{"compound": "thermal ALD of Ni2Si on Ni-terminated δ-Ni2Si(100) (axes b < a < c) from Ni(CH2CHCH2)2, then SiHCl3, then H2", "system": "doses: 10 Pa for 2 s then 100 Pa for 10 s then 100 Pa for 10 s, with 5 s purges", "method": "a mean-field microkinetic model on optB88-vdW//rev-vdW-DF2 (worse than guessing on published processes)", "remark": "this model missed its lab check; growth from the precursor alone may be false; the precursor already loosens a ligand as it lands; the model has no sink for the precursor's carbon, so any that stays limits growth; a dose's limit may be the assumed depth at some temperatures; near this end, growth that counts as self-limited may still rise with the dose", "minimum ALD-window substrate temperature (50–400 °C scanned) [°C]": 150}
{"compound": "thermal ALD of Co on Co(0001) from Co(iPr-amd)2, then N2O", "system": "doses: 10 Pa for 2 s then 100 Pa for 10 s, with 5 s purges, iPr-amd: N,N'-diisopropylacetamidinate", "method": "a mean-field microkinetic model on r2SCAN+rVV10//rev-vdW-DF2 (worse than guessing on published processes)", "remark": "this model missed its lab check; the precursor already loosens a ligand as it lands; the model has no sink for the precursor's carbon, so any that stays limits growth; the precursor may be bound too weakly, as this method favours another spin; saturation is unsure, as dense layers rebuild the surface", "minimum ALD-window substrate temperature (50–400 °C scanned) [°C]": 300}